First-principles data

At the DFT (r2SCAN) level, the recoil ejection of Al from the surface of bare α-Al2O3(0001) (Al sitting 1.01 Å below the top atom, 6-fold coordinated to substrate O, kicked straight out along the normal, lateral cell area 1.37 nm², 0 K) shows a mean length of its Al-O bonds to the surface (before the kick) of 1.88 Å, a pre-kick Bader charge of the kicked Al of 2.50 e and a mean Bader charge on the bonded O neighbors before the kick of -1.66 e.